First-principles data

Crystal	Case	Method	Remark	Result
wurtzite AlN alloyed with Yb at 33.3% of the cation sites	fully relaxed, one Al32Yb16N48 SQS, lowest unconstrained polarization switching pathway found for 48 f.u.	HSE06 on r²SCAN+rVV10 geometries	not checked against measurements	activation barrier for ferroelectric switching 40.0 meV per formula unit
Pca2₁ HfO2 with 6.25% Ti on the cation sites	film orientation (111), biaxial strain +1%, one Hf30Ti2O64 SQS, switching path: uniform, polar ↔ spacer layer swap	PBEsol	not checked against measurements	activation barrier for ferroelectric switching 59.1 meV per formula unit; ΔE(reversed − initial), same dopant site occupancy 0.0 meV per formula unit; spontaneous polarization Ps (half the switched charge along c) 51.0 μC/cm²
polar orthorhombic (Pca21) ZrO2 with Al on 6.25% of the cation sites, Ce on 3.12% of the cation sites and compensating vacancies on 1.56% of the O sites	stress-free, one quasi-random Zr29Al2CeO63 cell, uniform polarization reversal with oxygen crossing the cation planes, through Pbcm	HSE06 on r²SCAN+rVV10 geometries	not checked against measurements	activation barrier for ferroelectric switching 167.7 meV per formula unit
polar orthorhombic ZrO2 (space group 29) with cation-site Mg at 3.12% and compensating O vacancies on 1.56% of the O sublattice	stress-free, single Zr31MgO63 special quasirandom structure, collective polarization reversal through the Pbcm intermediate with oxygen crossing the cation planes	r2SCAN	not checked against measurements	activation barrier for ferroelectric switching 135.9 meV per formula unit; ΔE(reversed − initial), same dopant site occupancy 0.0 meV per formula unit; spontaneous polarization Ps (half the switched charge along c) 67.0 μC/cm²
wurtzite GaN alloyed with Lu at 8.33% of the cation sites	(0001) film, -3% biaxial strain, Ga44Lu4N48 SQS cell, homogeneous polarization switching via the h-BN-like structure	LDA	not checked against measurements	activation barrier for ferroelectric switching 639.3 meV per formula unit; ΔE(reversed − initial), same dopant site occupancy 0.0 meV per formula unit; spontaneous polarization Ps (half the switched charge along c) 144.8 μC/cm²
wurtzite GaN with 8.33% Sr and 8.33% Sn on the cation sublattice	fully relaxed, one Ga40Sr4Sn4N48 SQS, lowest unconstrained polarization switching pathway found for 48 f.u.	PBEsol	not checked against measurements	activation barrier for ferroelectric switching 87.2 meV per formula unit
polar orthorhombic Hf0.5Zr0.5O2 (space group 29) with cation-site Mg at 3.12% and compensating O vacancies on 1.56% of the O sublattice	(001)-oriented film at -3% epitaxial strain, biaxial, one Zr16Hf15MgO63 special quasirandom structure, uniform switching through the t-phase	LDA	not checked against measurements	activation barrier for ferroelectric switching 42.6 meV per formula unit; ΔE(reversed − initial), same dopant site occupancy 13.6 meV per formula unit; spontaneous polarization Ps (half the switched charge along c) 59.4 μC/cm²
wurtzite Al0.83Sc0.17N with Gd on 2.08% of the cation sites	stress-free, one quasi-random Al39Sc8GdN48 cell, uniform polarization reversal through the layered hexagonal structure	HSE06 on r²SCAN+rVV10 geometries	not checked against measurements	activation barrier for ferroelectric switching 154.0 meV per formula unit